Calculated properties

[r²SCAN, Reuss's bound at 300 K] CoAl3O6 in R32: Reuss bulk modulus at 300 K by r2SCAN = 251.6 GPa
[r²SCAN, Reuss's bound at 300 K] LuZrO3F in No. 4: Reuss bulk modulus at 300 K by r2SCAN = 175.3 GPa
[r²SCAN, Reuss's bound at 300 K] Rb8Sr6Lu6SnTe7O42 in No. 148: Reuss bulk modulus at 300 K by r2SCAN = 138.0 GPa
[r²SCAN, Reuss's bound at 300 K] WBeB in No. 194: Reuss bulk modulus at 300 K by r2SCAN = 275.3 GPa